First-principles data

With LAK with a full core hole on r2SCAN geometries, we obtain for an O atom (neighbours Ga at 1.87 Å (which has 4 O), Ga at 1.94 Å (5 O), Zn at 1.99 Å (4 O)) in low-density amorphous InGaZnO4 (5.24 g/cm³) (sample 2, generated by quenching, no defect introduced, smeared by 1 eV, energy axis anchored to the peak position measured for ZnO) (remark: not checked against measurements; a learned potential made the glass) an O K-edge XANES peak height (absolute cross section, peak 1 of 4) of 0.86 Mb, a maximum cross-section σ_max of O K-edge absorption peak 2 of 4 of 0.76 Mb, a peak absorption cross section σ_peak at the oxygen K edge (3rd peak out of 4) of 0.84 Mb and an oxygen K-edge X-ray absorption cross section at peak 4 of 4 of 0.40 Mb.